We ran r2SCAN+rVV10 on one H atom on free-standing monolayer h-BN with a single B vacancy whose 3 rim atoms are replaced by O (remark: r2SCAN+rVV10 missed the one such barrier measured; the atom probably desorbs more easily than it passes) and found that its activation energy for crossing the sheet from the site where it lands is 1.16 eV.

When single Hf atom on unsupported 1H-phase WSe₂ monolayer with one substitutional O at an upper-face Se site is calculated with r2SCAN+rVV10 (remark: not checked against measurements; the top is a crossing of two electronic states; a trap on the path costs more to leave; from below, a trap on the path costs more to leave; the highest hop lies on one face, not in the crossing), the Ea for penetration of the sheet from above, from the landing site is 2.30 eV and the Eb(bottom→top) through the sheet, referenced to the landing site is 0.30 eV.

We ran r2SCAN+rVV10 on one O atom on free-standing monolayer h-BN with a four-atom hole (one N and its three neighbours) whose 6 rim atoms are replaced by O (remark: r2SCAN+rVV10 missed the one such barrier measured; the top is that of leaving the landing site, not of the opening itself; assumes that the spin changes freely; changing places with one of the sheet's atoms may be far easier) and found that its activation energy for crossing the sheet from the site where it lands is 1.77 eV.

We ran r2SCAN+rVV10 on one Ca atom on free-standing monolayer 1H-WS2 with two neighbouring S vacancies in the upper face (remark: not checked against measurements) and found that its Ea for penetration of the sheet from above, from the landing site is 7.11 eV and its Eb(bottom→top) through the sheet, referenced to the landing site is 7.36 eV.

We ran RPBE on r2SCAN+rVV10 geometries on one Na atom on free-standing pristine graphene, at 2% biaxial tension (remark: not checked against measurements) and found that its permeation barrier across the sheet, referenced to the landing site is 12.72 eV.

We ran RPBE on r2SCAN+rVV10 geometries on one Re atom on free-standing monolayer 1H-WS2 with O in place of one S of the upper face (remark: not checked against measurements; a trap on the path costs more to leave; from below, a trap on the path costs more to leave; assumes that the spin changes freely) and found that its Ea for penetration of the sheet from above, from the landing site is 2.67 eV and its Eb(bottom→top) through the sheet, referenced to the landing site is 2.75 eV.

We ran HSE06+rVV10 on r2SCAN+rVV10 geometries on one Zn atom on free-standing monolayer 1H-MoTe2 with two Te vacancies, one in each face and as close as they can be (remark: not checked against measurements; the path didn't fully converge; may not be converged; a trap on the path costs more to leave; assumes that the spin changes freely; leaving the opening costs more) and found that its permeation barrier across the sheet, referenced to the landing site is 0.40 eV.

We ran HSE06+rVV10 on r2SCAN+rVV10 geometries on one Pt atom on free-standing monolayer 1H-MoS2 with two S vacancies, one in each face and as close as they can be, at 4% biaxial tension (remark: not checked against measurements; may not be converged; leaving the opening costs more) and found that its permeation barrier across the sheet, referenced to the landing site is 0.02 eV.

We ran r2SCAN+rVV10 on one Sc atom on free-standing single-layer 1T-PtSe₂ with one Pt atom removed (remark: not checked against measurements; may not be converged; the atom pulls one of the sheet's from its place; from below, a trap on the path costs more to leave; leaving the opening costs more) and found that its Ea for penetration of the sheet from above, from the landing site is 4.41 eV and its Eb(bottom→top) through the sheet, referenced to the landing site is 0.28 eV.

We ran HSE06-D3(BJ) on r2SCAN+rVV10 geometries on one F atom on free-standing graphene with a divacancy rebuilt as three pentagons and three heptagons (remark: r2SCAN+rVV10 missed the one such barrier measured; bonds of the sheet break open; the atom probably desorbs more easily than it passes; partly strain, at r2SCAN+rVV10's lattice constant) and found that its activation energy for crossing the sheet from the site where it lands is 4.29 eV.